Computed values

PtPd₃SiGe₃ (space group Pm, monoclinic), (001) in-plane biaxial strain of +2%, no out-of-plane cell relaxation by PET-MAD-S 1.6 (machine-learned potential) -> E(ε) − E(0) 10.89 meV per atom, mean in-plane stress (negative in compression) 5.216 GPa
HP3-SiS₂, biaxial ε∥ = +1.6%, (001) plane by revPBE+D3(BJ) (remark: doubtful: it relaxed to a cell whose proportions differ from the given one's by over 8%) -> E(ε) − E(0) 0.781 meV per atom, mean in-plane stress (negative in compression) 0.386 GPa
ordered IrPdGe₀.₅Si₀.₅ (space group P3m1, trigonal), biaxial ε∥ = +1.5%, (10-10) plane by MACE-MPA-0 (machine-learned potential) -> E(ε) − E(0) 3.380 meV per atom, mean in-plane stress (negative in compression) 2.408 GPa
RuV₂WO₁₀ (space group Pmn2₁, orthorhombic), biaxial ε∥ = +2%, (001) plane by GGA-PBE -> E(ε) − E(0) 5.149 meV per atom, mean in-plane stress (negative in compression) 2.608 GPa
HgV₂P₄O₁₄ (space group P-1, triclinic), biaxial ε∥ = -2%, (010) plane by AM05 (remark: doubtful) -> E(ε) − E(0) 3.607 meV per atom, mean in-plane stress (negative in compression) -2.438 GPa
In3AlP2As2 (space group Cm), +2% biaxial strain in the (001) plane, other dimensions held by PET-OMat-S (machine-learned potential) -> E(ε) − E(0) 8.465 meV per atom, mean in-plane stress (negative in compression) 2.461 GPa
delafossite LuAgO₂, uniaxial strain ε = +1.5% along [11-20] by PET-OMat-S (machine-learned potential) -> E(ε) − E(0) 1.700 meV per atom, tension-positive uniaxial stress 2.347 GPa
SnSi2Ge3 (space group C222), +1% biaxial strain in the (001) plane by GFN1-xTB (tight binding) -> E(ε) − E(0) 1.479 meV per atom, mean in-plane stress (negative in compression) 0.960 GPa